Computed values

DFT-LDA gives layered hexagonal phase of GaN with an yttrium cation fraction of 16.7%, constrained to stay flat (on a wurtzite-phase (0001) template at -3% epitaxial strain, single quasirandom Ga40Y8N48 supercell) (remark: not checked against measurements) a relative energy with respect to the wurtzite film of 547.4 meV per formula unit. DFT (PBEsol) gives layered hexagonal phase of AlN with a scandium cation fraction of 8.33%, constrained to stay flat (on a wurtzite-phase (0001) template at -1% epitaxial strain, single quasirandom Al44Sc4N48 supercell) (remark: not checked against measurements) a relative energy with respect to the wurtzite film of 418.0 meV per formula unit. DFT (PBEsol) predicts that layered hexagonal phase of AlN with a boron cation fraction of 16.7%, constrained to stay flat (on a wurtzite-phase (0001) template at -3% epitaxial strain, single quasirandom Al40B8N48 supercell) (remark: not checked against measurements) has a relative energy with respect to the wurtzite film of 465.7 meV per formula unit. DFT (r2SCAN) predicts that layered hexagonal phase of AlN with a gadolinium cation fraction of 8.33%, constrained to stay flat (on a wurtzite-phase (0001) template at +2% epitaxial strain, single quasirandom Al44Gd4N48 supercell) (remark: not checked against measurements) has a relative energy with respect to the wurtzite film of 294.7 meV per formula unit. DFT (PBEsol) predicts that layered-hexagonal ZnO with zero layer buckling imposed (epitaxially strained to the (0001) plane of the wurtzite phase at -1% biaxial strain) (remark: not checked against measurements) has a relative energy with respect to the wurtzite film of 302.7 meV per formula unit. HSE06 on r2SCAN+rVV10 geometries gives layered hexagonal phase of GaN with an indium cation fraction of 33.3%, constrained to stay flat (on a wurtzite-phase (0001) template at -3% epitaxial strain, single quasirandom Ga32In16N48 supercell) (remark: not checked against measurements) a relative energy with respect to the wurtzite film of 602.6 meV per formula unit. DFT (r2SCAN) gives layered hexagonal phase of GaN with a boron cation fraction of 4.17%, constrained to stay flat (on a wurtzite-phase (0001) template at 0% epitaxial strain, single quasirandom Ga46B2N48 supercell) (remark: not checked against measurements) a relative energy with respect to the wurtzite film of 526.1 meV per formula unit. DFT-LDA gives layered-hexagonal GaN with zero layer buckling imposed (epitaxially strained to the (0001) plane of the wurtzite phase at +1% biaxial strain) (remark: not checked against measurements) a relative energy with respect to the wurtzite film of 534.3 meV per formula unit. DFT-LDA gives layered hexagonal phase of AlN with a gadolinium cation fraction of 33.3%, constrained to stay flat (on a wurtzite-phase (0001) template at +1% epitaxial strain, single quasirandom Al32Gd16N48 supercell) (remark: not checked against measurements) a relative energy with respect to the wurtzite film of 302.6 meV per formula unit. DFT-LDA predicts that layered hexagonal phase of GaN with a boron cation fraction of 8.33%, constrained to stay flat (on a wurtzite-phase (0001) template at +2% epitaxial strain, single quasirandom Ga44B4N48 supercell) (remark: not checked against measurements) has a relative energy with respect to the wurtzite film of 425.3 meV per formula unit. DFT (r2SCAN) predicts that layered hexagonal phase of AlN with a scandium cation fraction of 41.7%, constrained to stay flat (on a wurtzite-phase (0001) template at +1% epitaxial strain, single quasirandom Al28Sc20N48 supercell) (remark: not checked against measurements) has a relative energy with respect to the wurtzite film of 130.3 meV per formula unit. r2SCAN+rVV10 predicts that layered hexagonal phase of AlN with a lanthanum cation fraction of 16.7%, constrained to stay flat (on a wurtzite-phase (0001) template at +1% epitaxial strain, single quasirandom Al40La8N48 supercell) (remark: not checked against measurements) has a relative energy with respect to the wurtzite film of 404.0 meV per formula unit. DFT (PBEsol) gives layered hexagonal phase of AlN with an indium cation fraction of 33.3%, constrained to stay flat (on a wurtzite-phase (0001) template at -1% epitaxial strain, single quasirandom Al32In16N48 supercell) (remark: not checked against measurements) a relative energy with respect to the wurtzite film of 561.0 meV per formula unit. DFT-LDA gives layered hexagonal phase of GaN with a scandium cation fraction of 25%, constrained to stay flat (on a wurtzite-phase (0001) template at -3% epitaxial strain, single quasirandom Ga36Sc12N48 supercell) (remark: not checked against measurements) a relative energy with respect to the wurtzite film of 560.3 meV per formula unit. DFT (PBEsol) predicts that layered hexagonal (held flat) Al0.75Sc0.25N with Y on 8.33% of the cation sites (clamped to the wurtzite phase's (0001) plane at +3% biaxial strain, one quasi-random Al32Sc12Y4N48 cell) (remark: not checked against measurements) has a relative energy with respect to the wurtzite film of 76.0 meV per formula unit. HSE06 on r2SCAN+rVV10 geometries gives layered hexagonal phase of AlN with a lutetium cation fraction of 8.33%, constrained to stay flat (on a wurtzite-phase (0001) template at -3% epitaxial strain, single quasirandom Al44Lu4N48 supercell) (remark: not checked against measurements) a relative energy with respect to the wurtzite film of 657.6 meV per formula unit. r2SCAN+rVV10 predicts that layered hexagonal (held flat) GaN with B on 16.7% of the cation sites (clamped to the wurtzite phase's (0001) plane at -2% biaxial strain, one quasi-random Ga40B8N48 cell) (remark: not checked against measurements) has a relative energy with respect to the wurtzite film of 456.7 meV per formula unit. r2SCAN+rVV10 gives layered hexagonal phase of GaN with a lanthanum cation fraction of 33.3%, constrained to stay flat (on a wurtzite-phase (0001) template at 0% epitaxial strain, single quasirandom Ga32La16N48 supercell) (remark: not checked against measurements) a relative energy with respect to the wurtzite film of 307.0 meV per formula unit. DFT-LDA predicts that layered hexagonal phase of Al0.67Sc0.33N with a gallium cation fraction of 16.7%, constrained to stay flat (on a wurtzite-phase (0001) template at +3% epitaxial strain, single quasirandom Al24Sc16Ga8N48 supercell) (remark: not checked against measurements) has a relative energy with respect to the wurtzite film of 70.4 meV per formula unit. HSE06 on r2SCAN+rVV10 geometries predicts that layered hexagonal phase of AlN with a scandium cation fraction of 50%, constrained to stay flat (on a wurtzite-phase (0001) template at -2% epitaxial strain, single quasirandom Al24Sc24N48 supercell) (remark: not checked against measurements) has a relative energy with respect to the wurtzite film of 181.7 meV per formula unit. r2SCAN+rVV10 gives layered hexagonal phase of GaN with an yttrium cation fraction of 33.3%, constrained to stay flat (on a wurtzite-phase (0001) template at -1% epitaxial strain, single quasirandom Ga32Y16N48 supercell) (remark: not checked against measurements) a relative energy with respect to the wurtzite film of 368.4 meV per formula unit. r2SCAN+rVV10 gives layered hexagonal phase of GaN with a scandium cation fraction of 8.33%, constrained to stay flat (on a wurtzite-phase (0001) template at -1% epitaxial strain, single quasirandom Ga44Sc4N48 supercell) (remark: not checked against measurements) a relative energy with respect to the wurtzite film of 570.0 meV per formula unit. DFT (r2SCAN) gives layered hexagonal phase of GaN with a lanthanum cation fraction of 16.7%, constrained to stay flat (on a wurtzite-phase (0001) template at -3% epitaxial strain, single quasirandom Ga40La8N48 supercell) (remark: not checked against measurements) a relative energy with respect to the wurtzite film of 409.3 meV per formula unit. r2SCAN+rVV10 predicts that layered hexagonal phase of GaN with a lutetium cation fraction of 8.33%, constrained to stay flat (on a wurtzite-phase (0001) template at +1% epitaxial strain, single quasirandom Ga44Lu4N48 supercell) (remark: not checked against measurements) has a relative energy with respect to the wurtzite film of 465.2 meV per formula unit. DFT-LDA predicts that layered hexagonal (held flat) GaN with Y on 8.33% of the cation sites (clamped to the wurtzite phase's (0001) plane at -1% biaxial strain, one quasi-random Ga44Y4N48 cell) (remark: not checked against measurements) has a relative energy with respect to the wurtzite film of 554.3 meV per formula unit. r2SCAN+rVV10 gives layered hexagonal (held flat) AlN with Gd on 16.7% of the cation sites (clamped to the wurtzite phase's (0001) plane at -2% biaxial strain, one quasi-random Al40Gd8N48 cell) (remark: not checked against measurements) a relative energy with respect to the wurtzite film of 550.5 meV per formula unit. DFT (r2SCAN) gives layered hexagonal (held flat) AlN with Sc on 25% of the cation sites (clamped to the wurtzite phase's (0001) plane at -1% biaxial strain, one quasi-random Al36Sc12N48 cell) (remark: not checked against measurements) a relative energy with respect to the wurtzite film of 364.7 meV per formula unit. DFT (r2SCAN) gives layered hexagonal phase of GaN with a lutetium cation fraction of 16.7%, constrained to stay flat (on a wurtzite-phase (0001) template at 0% epitaxial strain, single quasirandom Ga40Lu8N48 supercell) (remark: not checked against measurements) a relative energy with respect to the wurtzite film of 450.5 meV per formula unit. DFT (PBEsol) gives layered hexagonal phase of AlN with an yttrium cation fraction of 16.7%, constrained to stay flat (on a wurtzite-phase (0001) template at +3% epitaxial strain, single quasirandom Al40Y8N48 supercell) (remark: not checked against measurements) a relative energy with respect to the wurtzite film of 181.8 meV per formula unit. DFT (PBEsol) gives layered hexagonal phase of Al0.67Sc0.33N with an yttrium cation fraction of 8.33%, constrained to stay flat (on a wurtzite-phase (0001) template at +2% epitaxial strain, single quasirandom Al28Sc16Y4N48 supercell) (remark: not checked against measurements) a relative energy with respect to the wurtzite film of 81.9 meV per formula unit. DFT (r2SCAN) gives layered hexagonal phase of Al0.67Sc0.33N with a gallium cation fraction of 8.33%, constrained to stay flat (on a wurtzite-phase (0001) template at 0% epitaxial strain, single quasirandom Al28Sc16Ga4N48 supercell) (remark: not checked against measurements) a relative energy with respect to the wurtzite film of 256.0 meV per formula unit. HSE06 on r2SCAN+rVV10 geometries gives (Zn, Si) co-doped layered hexagonal AlN with 8.33% Zn and 8.33% Si on the cation sites, layers held flat (on a wurtzite-phase (0001) template at -1% epitaxial strain, single quasirandom Al40Zn4Si4N48 supercell) (remark: not checked against measurements) a relative energy with respect to the wurtzite film of 529.8 meV per formula unit.